First-principles data

Calculations on an As vacancy near the heterointerface of In$_{0.5}$Ga$_{0.5}$P grown pseudomorphically on GaAs(001) (4.9 Å into the GaAs from interface 1, at a site bonded to 4 Ga) with TASK (remark: one site in one model; one charge is only metastable; the same calculation in HSE06 missed its lab check) yield a thermodynamic charge-state transition energy (+3/+2) from the valence band top of GaAs of -0.08 eV, a thermodynamic charge-state transition energy (+3/+1) from the valence band top of GaAs of -0.26 eV and a thermodynamic charge-state transition energy (+2/+1) from the valence band top of GaAs of -0.44 eV.
Calculations on a V_As defect in the vicinity of the interface between Al$_{2}$O$_{3}$ and the Ga-terminated (001) surface of GaAs (7.6 Å into the GaAs from interface 1, the upper cation-terminated (001) face of GaAs against Al2O3, at a site bonded to 4 Ga) with HISS (remark: one site in one model; a metastable level in HSE06; the same calculation in HSE06 missed its lab check) yield a thermodynamic charge-state transition energy (+3/+2) from the valence band top of GaAs of 0.21 eV, a thermodynamic charge-state transition energy (+1/0) from the valence band top of GaAs of 0.99 eV and a thermodynamic charge-state transition energy (0/-1) from the valence band top of GaAs of 0.93 eV.
With TASK, we obtain for interstitial H near the interface of pseudomorphic Al0.25Ga0.75As on GaAs(001) (7.0 Å into the GaAs from interface 2, bonded to 1 As + 1 Ga at charge +1, bonded to 1 Ga at charge -1) (remark: one site in one model; its depth differs with its charge; the same calculation in HSE06 missed its lab check) a thermodynamic charge-state transition energy (+1/-1) from the valence band top of GaAs of 0.78 eV.
With DFT-HSE06, we obtain for a near-interface H_i at the GaAs(110)/HfO$_{2}$ interface (1.9 Å into the GaAs from interface 2, the lower (110) face of GaAs against HfO2, bonded to 1 As + 1 Ga at charge +1, bonded to 1 Ga at charge -1) (remark: one site in one model; a metastable level; its depth differs with its charge; this method missed its lab check) a thermodynamic charge-state transition energy (+1/0) from the valence band top of GaAs of 1.03 eV, a CTL (+1/0) depth below the GaAs CBM of 0.21 eV, a Fermi level above the amorphous HfO$_{2}$ VBM at which charge states +1 and 0 have equal formation energy of 4.16 eV and a trap level (+1/0) below E$_{C}$ of a-HfO$_{2}$ of 1.40 eV.